Calculated properties

formula & space group & system & method & remark & surface formation energy [J/m^2] \\
\hline
tetragonal CuMg$_2$Zr & I4/mmm & (001) face & r²SCAN & - & 1.2 \\
trigonal ordered Ge$_{0.25}$Si$_{0.75}$O$_2$ & P3$_2$21 & (10$\bar{1}$0) face & r²SCAN & perhaps lowered by a distortion & 2.0 \\
triclinic Hg$_8$Pb$_3$ & P$\bar{1}$ & (01$\bar{1}$) face & r²SCAN & - & 0.3 \\
ScZr5N4 & C2/m & (100) surface & r²SCAN & - & 1.5 \\
tetragonal In$_2$PbSe & I$\bar{4}$2d & (110) face & r²SCAN+rVV10 & - & 0.4 \\
tetragonal B$_2$Co$_5$Mn$_2$Si & P4/mbm & (210) face & r²SCAN & - & 2.5 \\
hexagonal CoSb$_2$Sc$_6$ & P$\bar{6}$2m & (11$\bar{2}$1) face & r²SCAN & - & 1.2 \\
orthorhombic TiW$_3$ & Immm & (001) face & r²SCAN & - & 3.2 \\
rhombohedral ordered InSe$_{0.75}$S$_{0.25}$ & R3m & (01$\bar{1}$8) face & r²SCAN+rVV10 & may be polar & 0.5 \\
orthorhombic Ag$_2$S$_3$ & Fdd2 & (001) face & r²SCAN & - & 0.2 \\
orthorhombic AgK$_2$P & Cmcm & (110) face & r²SCAN & - & 0.4 \\
monoclinic GaMg$_2$Pt$_2$ & C2/c & (111) face & r²SCAN & - & 1.2 \\
Cu2ZnGeTeS3 & Cm & (20-1) surface & r²SCAN & may be polar & 0.5 \\
monoclinic In$_4$S$_8$Sb & Cm & (100) face & GGA-PBEsol & perhaps lowered by a distortion & 0.1 \\
monoclinic O$_{11}$U$_2$V$_2$ & P2$_1$/c & (10$\bar{2}$) face & r²SCAN & - & 0.4 \\
monoclinic BaP$_2$ & P2$_1$/c & (010) face & r²SCAN+rVV10 & - & 0.6 \\